tetragonal BaEu2Ir4Si16 (I4/mmm) by PBE+U -> maximum local spin moment 6.680 Bohr magnetons
CoNi2Cl6, two-dimensional crystal by PBEsol -> maximum local spin moment 2.441 Bohr magnetons
hexagonal Gd8CoAl3 (P63mc) by PBE+U -> maximum local spin moment 7.020 Bohr magnetons
hexagonal Nb2CrFeCo8 (P63mc) by PBE -> maximum local spin moment 2.690 Bohr magnetons